crystal	symmetry	case	theory	remark	result
InNiCu2Sn8	No. 139	-	MACE-MPA-0 (machine-learned potential)	-	lowest Γ-point phonon frequency excluding acoustic modes (imaginary reported as negative) 39.16 cm^-1
Mg2Sc2MoWO8	No. 12	P = 5 GPa	r2SCAN	not the ground state	lowest Γ-point phonon frequency excluding acoustic modes (imaginary reported as negative) -284.0 cm^-1
Nb3B4	No. 71	-	r2SCAN	-	lowest Γ-point phonon frequency excluding acoustic modes (imaginary reported as negative) 197.5 cm^-1
L10 NiFe	P4/mmm	-	optPBE-vdW	-	lowest Γ-point phonon frequency excluding acoustic modes (imaginary reported as negative) 194.7 cm^-1
W4Se5Te3	P3m1	+1% uniaxial strain along [1-100]	r2SCAN+rVV10	-	lowest Γ-point phonon frequency excluding acoustic modes (imaginary reported as negative) 14.26 cm^-1
copper selenophosphate	No. 215	-	SevenNet-l3i5 (machine-learned potential)	-	lowest Γ-point phonon frequency excluding acoustic modes (imaginary reported as negative) 38.41 cm^-1
1T-zirconium ditelluride	-	uniaxial [11-20] strain of +3%, laterally clamped	HSE06+D3(BJ)	-	lowest Γ-point phonon frequency excluding acoustic modes (imaginary reported as negative) 107.7 cm^-1
Pb6SiO8	No. 216	-	LDA	-	lowest Γ-point phonon frequency excluding acoustic modes (imaginary reported as negative) -29.03 cm^-1
CaHfN2	I-42d	-	PBEsol	-	lowest Γ-point phonon frequency excluding acoustic modes (imaginary reported as negative) 167.1 cm^-1; average high-frequency dielectric constant 5.923; directionally averaged long-wavelength refractive index 2.434; signed birefringence (nε − nω) 0.050
SrPbCdO2ICl	No. 8	fixed CaPbCdO2ICl cell	r2SCAN	-	lowest Γ-point phonon frequency excluding acoustic modes (imaginary reported as negative) 52.60 cm^-1; average high-frequency dielectric constant 4.404; directionally averaged long-wavelength refractive index 2.099
Ga2Al2N3As	No. 156	-	PET-MAD-S 1.6 (machine-learned potential)	-	lowest Γ-point phonon frequency excluding acoustic modes (imaginary reported as negative) 80.68 cm^-1
In3Ga3Sb2P4	No. 8	(001) plane strained biaxially by -0.8%	CHGNet 0.3.0+D3(BJ) (machine-learned potential)	-	lowest Γ-point phonon frequency excluding acoustic modes (imaginary reported as negative) 20.88 cm^-1